First-principles data

CH3C(CH)C(CH2)CH2 adsorbed on Al-terminated RuAl(100) was studied in rev-vdW-DF2, where its shortest bond from adsorbate C to surface Al equals 2.02 Å and its longest C-C bond length within the adsorbate equals 1.51 Å.